DFT results

1. Ni6TaSb (P4/mmm, no. 123): PBEsol+DMFT calculated band gap Eg 0.00 eV
2. As4S3Te3, 2D form, -3% equibiaxial in-plane strain: LDA (remark: doubtful) electron affinity 4.83 eV
3. GeTiS2Te2 (P-3m1, no. 164): vdW-DF-C09 formation energy -0.62 eV/atom
4. MoAu5 (P-62m): LDA electronic density of states near the Fermi level (within about 0.2 eV) 0.596 states/eV per atom, spin polarisation near the Fermi level 16.71 %, largest atomic spin magnetic moment 0.702 μB